First-principles data

Compound	Case	Theory	Result
[Hf(C2O4)(OH)2(H2O)3](aq)	pentagonal bipyramidal, singlet, ligand bound by 2 carboxyl O; ligand, in any protonation state: oxalate	B3LYP-D4/C-PCM with 12 explicit outer waters	⟨r(Hf–O_carboxyl)⟩ 2.203 Å; mean Hf–O(hydroxo) distance 2.052 Å; average Hf–O distance to the coordinated water molecules 2.259 Å; number of H-bonds donated to outer-shell waters 7; number of solute–outer water hydrogen bonds with the solute as acceptor 5
aqueous [Hf(C3H2O4)(OH)4]²⁻	octahedral, singlet, ligand bound by 2 carboxyl O; ligand, in any protonation state: malonate	B3LYP-D4/C-PCM with 12 explicit outer waters	⟨r(Hf–O_carboxyl)⟩ 2.175 Å; mean Hf–O(hydroxo) distance 2.080 Å; number of H-bonds donated to outer-shell waters 2; number of solute–outer water hydrogen bonds with the solute as acceptor 10
aqueous [Hf(C2H4NO2)(OH)5]²⁻	pentagonal bipyramidal, singlet, ligand bound by 1 amine N and 1 carboxyl O; ligand, in any protonation state: glycinate	B3LYP-D4/C-PCM with 12 explicit outer waters	⟨r(Hf–O_carboxyl)⟩ 2.295 Å; mean Hf–N_amine distance 2.428 Å; mean Hf–O(hydroxo) distance 2.131 Å; number of H-bonds donated to outer-shell waters 2; number of solute–outer water hydrogen bonds with the solute as acceptor 11